Calculated properties

3/4-ML F-covered GaN(0001) (ML = one F per top Ga) after uptake of 1.9 HF per nm² (1.05 nm^2 surface supercell) was studied in r²SCAN+rVV10 (remark: a rebuilt layer, which a real surface needn't reach; from a provisional projection; the polar slab has an unscreened field), where its mean ICOHP before surface modification of the Ga–F and Ga–N backbonds that stay unbroken (surface Ga that binds 1 of the added F atoms) equals -5.22 eV and its post-modification mean ICOHP of intact back-bonds to F and N at surface Ga sites with 1 added F equals -5.08 eV.